First-principles data

* AgPbSm (space group P63mc, No. 186): PET-OMat-S (machine-learned potential) volume 26 Å³/atom